amorphous 5:1:6 indium-gallium-zinc oxide, Zn atom (bonded to 4 O at 1.94 to 2.07 Å), pristine, quenched model 2 by LAK on r²SCAN geometries (remark: such values missed their lab check; a learned potential made the glass) → quadrupole coupling C_Q of ⁶⁷Zn 34.6 MHz
clean tungsten (110) surface, reaction Mo(C6H6)2 → C12H11Mo* + H* (by C-H scission) at a full inhibitor layer of acetic acid (bound by AcOH → C2H3O2* + ½ H2; 7.4 per nm²), slab cell with a surface area of 1.48 nm² by rev-vdW-DF2//r²SCAN+rVV10 (remark: not checked against measurements; from a constrained structure, not a true saddle; the inhibitors move aside, over an unknown barrier) → activation barrier (from the adsorbed state) 7.12 eV
ordinary Si–Si bond with additional F in the vicinity of the interface of SiO2 with (001) silicon (model 3), at a depth of 1.6 Å in the Si from interface 1 by HSE06 (remark: one site in one model; the passivant doesn't stay bonded at the defect; the defect moves or rebonds away from this site; not checked against measurements) → passivation reaction energy (negative if exothermic) exchanging atoms with F2 molecules (Fermi level at mid-gap of Si) -3.50 eV, passivation reaction energy (negative if exothermic) from HF, releasing 1/2 H2 (Fermi level at mid-gap of Si) -0.59 eV
amorphous HfO2 between TaN(001) electrodes with 4.8 more O per nm², model's 23 N atoms bonded to five Ta in the electrode in a stack by PBEsol on r²SCAN geometries (remark: atoms' shifts narrowly missed their lab check; one small model of the interface; the stack has a lower, rebuilt form) → mean initial-state N 1s binding-energy shift (relative to the mean line inside the electrode) -0.63 eV, lowest initial-state N 1s binding-energy shift (relative to the mean line inside the electrode) -1.02 eV, highest initial-state N 1s binding-energy shift (relative to the mean line inside the electrode) -0.06 eV
amorphous 2:2:1 indium-gallium-zinc oxide, O atom (bonded to 1 In and 2 Ga; 3.12 Å from the defect) at interstitial H (charge +1; as a hydroxyl; nearest metals Ga at 2.3 Å, Ga at 2.5 Å, Ga at 2.6 Å, In at 2.7 Å and In at 3.5 Å) by r²SCAN (remark: such values missed their lab check; a learned potential made the glass; includes a lasting rearrangement of the glass) → quadrupole coupling C_Q of ¹⁷O 4.99 MHz, field-gradient asymmetry η 0.74
monoclinic Ga2O3, oxygen-site tellurium, charge 0, on the O site with 3 Ga at 1.84 to 1.94 Å, atom: O with 4 Ga at 1.87 to 2.13 Å, 4.3 Å from the defect by r²SCAN ΔSCF (remark: such values missed their lab check) → core-level O 1s binding-energy shift (relative to the same site in the perfect crystal) 0.24 eV, core-level O 1s binding-energy shift (relative to the mean over O's sites in the perfect crystal) 0.34 eV, initial-state part of the O 1s shift (relative to the same site in the perfect crystal) 0.19 eV, final-state (screening) part of the O 1s shift (relative to the same site in the perfect crystal) 0.05 eV
gaseous Sn(SH)3, name: tris(sulfanyl)tin by PBE0-D3(BJ)//ωB97X-D3(BJ) (remark: not checked against measurements) → vertical ionization energy 8.02 eV, adiabatic ionization energy 7.22 eV, vertical electron affinity 2.30 eV, adiabatic electron affinity 3.04 eV, anion vertical detachment energy 3.50 eV
PH2 adspecies on the Si termination of Mo3Si(110) by rev-vdW-DF2 (remark: this method missed its lab check) → formation energy (against PH3(g) and H2(g)) -1.08 eV
fragmentation of gas-phase NbCl5(CO)⁺ to CO⁺ and neutral NbCl5 by ωB97M-V//ωB97X-D3(BJ) (remark: not checked against measurements) → dissociation energy at 0 K 4.52 eV
rhombohedral YOF, oxygen-site hydrogen, atoms exchanged with reservoirs of the pure elements by HSE06 (remark: not checked against measurements) → formation energy with Fermi level in mid gap 3.88 eV, most stable charge with Fermi level in mid gap 1 e, formation energy with Fermi level at valence band top (charge +1) 0.56 eV, formation energy with Fermi level at valence band top (charge -1) 11.86 eV
amorphous Si3N4 surface with 4.3 NH2 nm⁻² and 4.3 NH nm⁻², Mo(C6H6)2 adsorbed on a full inhibitor layer of acetic acid (bound by AcOH + NH2* → C2H3O2* + NH3; 4.3 per nm²), less one molecule per cell,, slab cell with a surface area of 1.16 nm² by r²SCAN+rVV10 (remark: not checked against measurements; a structure isn't fully relaxed; one patch of a glass that a learned potential made; the slab has a lower form) → molecular adsorption energy (negative if bound) -0.82 eV
rock-salt MgO with 2 Be for Mg in 16 formula units, one quasi-random cell, (111) film clamped to the lattice of VN, space group P1, pseudocubic axes a ≤ b ≤ c by LDA (remark: the same calculation in PBEsol on the r2SCAN+rVV10 structure missed its lab check) → optical permittivity along a 3.14, optical permittivity along b 3.12, optical permittivity along c 3.12
otherwise H-covered Si(001)-2×1 with rebonded SB steps, reaction PH2* + H* → PH* + H2(g) (elimination from an adsorbed fragment; the group's H leaves with the other site's H) at two neighbouring rebonded atoms at a step's foot (Si-PH2 and Si-H), 4.73 nm² cell by r²SCAN+rVV10 (remark: not checked against measurements; the saddle may be that of another motion) → activation barrier 2.39 eV
a-InGaZnO4 (cooling rate 270 K/ps), O atom (bonded to 1 In and 2 Ga at 1.87 to 2.27 Å), pristine, quenched model 2 by LAK on r²SCAN geometries (remark: such values missed their lab check; a learned potential made the glass) → quadrupole coupling C_Q of ¹⁷O 3.42 MHz
alpha-quartz SiO2, oxygen-site carbon, charge 0, spin 1, about C1 symmetry, nucleus: O with 2 Si at 1.60 to 1.61 Å, 2.77 Å from the atom with the most spin by DD-PBE0 on HSE06 geometries → isotropic ¹⁷O hyperfine coupling a -5.35 MHz, axial ¹⁷O hyperfine coupling b (A∥ = a + 2b) -1.49 MHz, quadrupole coupling eQVzz/h of ¹⁷O -5.13 MHz, net spin on the atom (in its Voronoi cell) 0.020 electrons
a shorted capacitor of polar (Pca21) Hf0.5Zr0.5O2 (001) between Mo(110) electrodes, 8 cation planes thick, ordered alloy, bcc Mo strained to fit the film, abrupt single-domain model, polarization counted from cubic fluorite, with 1/2 H added for each outermost cation at its top interface, polarized away from the top interface by r²SCAN+rVV10 (remark: not checked against measurements) → out-of-plane zero-field polarization of the structure in the film's middle (counted from cubic fluorite) 54.1 μC/cm², electric displacement field in the film's middle 53.8 μC/cm², out-of-plane strain in the film's middle (relative to the bulk at the same in-plane lattice) 0.0 %, mean out-of-plane polar cation-anion offset in the bulk 0.29 Å